{"formula": "CsTlNi2Cr3O12", "sg": "P213, #198", "xc": "r2SCAN+U", "density ρ [g cm⁻³]": 4.81, "energy relative to competing phases [meV/atom]": -9}
{"formula": "Y4O4S3", "sg": "Amm2, #38", "xc": "r²SCAN", "average volume per atom [Å^3/atom]": 16.9}
{"formula": "Ga3OCl5", "sg": "P-1", "case": "(101) surface", "xc": "r2SCAN+rVV10", "IP [eV]": 7.36}
{"formula": "TiRu2O6", "sg": "P21212, #18", "xc": "r²SCAN", "maximum local moment m_max [μ_B]": 0.93, "J_s [T]": 0.00, "FM stabilisation energy against the most favourable competing order [meV per magnetic atom]": -82}